Computed values

Formula & Symmetry & Case & Theory & Remark & Result \\
\hline
Cd3Zn2Te5 & R3m & +3% uniaxial strain along [11-20], other dimensions held & Stillinger-Weber (force field) & - & energy relative to the unstrained cell 6.974 meV/atom; uniaxial stress, positive in tension 2.317 GPa \\
MgNaAgSnS$_4$ & I$\bar{4}$, tetragonal & [001] axis strained uniaxially by +0.8% & r²SCAN & - & energy relative to the unstrained cell 0.089 meV/atom; uniaxial stress, positive in tension 0.144 GPa \\
trigonal Se & P3$_1$21, trigonal & [1$\bar{1}$00] axis strained uniaxially by +0.75% & r2SCAN+rVV10 & doubtful: it relaxed to a cell whose proportions differ from the given one's by over 8% & energy relative to the unstrained cell 0.052 meV/atom; uniaxial stress, positive in tension 0.082 GPa \\
Re$_4$S$_4$Te$_3$Se & R3m, rhombohedral & biaxially strained by +0.5% in the (0001) plane & r²SCAN & - & energy relative to the unstrained cell 0.586 meV/atom; mean in-plane stress, positive in tension 0.885 GPa \\
ZrAuIn & F$\bar{4}$3m, cubic & biaxially strained by -0.75% in the (111) plane & DFT-LDA & - & energy relative to the unstrained cell 2.089 meV/atom; mean in-plane stress, positive in tension -1.826 GPa \\
IrRhZnAl & F$\bar{4}$3m, cubic & biaxially strained by -0.8% in the (110) plane & SevenNet-l3i5 (machine-learned potential) & - & energy relative to the unstrained cell 1.618 meV/atom; mean in-plane stress, positive in tension -2.409 GPa \\
AlP & P42/mnm & +3% uniaxial strain along [001], other dimensions held & GFN1-xTB (tight binding) & - & energy relative to the unstrained cell 7.381 meV/atom; uniaxial stress, positive in tension 3.448 GPa \\
BiO$_2$ & C2/c, monoclinic & [100] axis strained uniaxially by -0.8% & GGA-PBEsol & - & energy relative to the unstrained cell 0.405 meV/atom; uniaxial stress, positive in tension -1.152 GPa \\
Cs$_2$GeCl$_5$Br & I4mm, tetragonal & [110] axis strained uniaxially by -0.8% & r²SCAN & - & energy relative to the unstrained cell 0.082 meV/atom; uniaxial stress, positive in tension -0.103 GPa \\
FrRbAg$_2$Te$_2$ & P$\bar{3}$m1, trigonal & +1.12% [11$\bar{2}$0]/[1$\bar{1}$00] shear strain & GGA-PBEsol & - & energy relative to the unstrained cell 0.253 meV/atom; shear stress 0.203 GPa \\
InGaB$_2$N$_4$ & I$\bar{4}$2m, tetragonal & biaxially strained by +0.8% in the (110) plane & GGA-PBEsol & - & energy relative to the unstrained cell 1.874 meV/atom; mean in-plane stress, positive in tension 4.311 GPa \\
Cs$_2$Sn$_2$Cl$_5$I & Amm2, orthorhombic & +2% (001) biaxial strain, out-of-plane dimension fixed & mBEEF & - & energy relative to the unstrained cell 4.001 meV/atom; mean in-plane stress, positive in tension 0.844 GPa \\